{"compound": "Nb3S4", "space_group": "P6_3/m, #176", "system": "sulfur-site fluorine (F_S) (6-fold site), 1 in 16", "method": "HSE06", "density of states within about 0.4 eV of the Fermi energy [states/eV per atom]": 0.294}